First-principles data

MnFe5Al6 (Cmmm), (010) surface, 12.1 Å film | DFT (PBEsol) | total magnetic moment per atom: 0.53 μB per atom